Simulation summary

Within r2SCAN, Al₂Hf₃Pd₃ [P6₃/mcm, no. 193] is found to have a mean Bader charge on hafnium atoms of 1.40 e, a mean Bader charge on palladium atoms of -2.18 e and a mean Bader charge on aluminum atoms of 1.16 e.
La8CoPdPt2 [P2/m] was studied in r2SCAN, where its mean Bader charge on lanthanum atoms equals 1.07 e, its mean Bader charge on cobalt atoms equals -1.93 e, its mean Bader charge on palladium atoms equals -2.07 e and its mean Bader charge on platinum atoms equals -2.28 e.
chromium orthovanadate [P2/c, no. 13] was studied in r2SCAN+U, where its mean Bader charge on chromium atoms equals 1.94 e, its mean Bader charge on vanadium atoms equals 2.40 e and its mean Bader charge on oxygen atoms equals -1.08 e.
Within r2SCAN+U+rVV10, KMnTiCl6 [C2/c] is found to have a mean Bader charge on potassium atoms of 0.88 e, a mean Bader charge on manganese atoms of 1.46 e, a mean Bader charge on titanium atoms of 1.94 e and a mean Bader charge on chlorine atoms of -0.71 e.